Computed values

Al6C3N2 in R-3m, No. 166
functional: DFT (r2SCAN)
remark: without scattering by electrons
lattice thermal conductivity κ_a at 300 K from r2SCAN BTE calculations: 44.84 W m⁻¹ K⁻¹
κ_lat,b (300 K, BTE, r2SCAN): 44.84 W m⁻¹ K⁻¹
phonon thermal conductivity along the c axis at 300 K from r2SCAN Boltzmann transport calculations: 27.33 W m⁻¹ K⁻¹
isotopically pure average lattice thermal conductivity at 300 K (r2SCAN, BTE): 39.07 W m⁻¹ K⁻¹
largest principal value of the r2SCAN BTE lattice thermal conductivity tensor at 300 K: 44.84 W m⁻¹ K⁻¹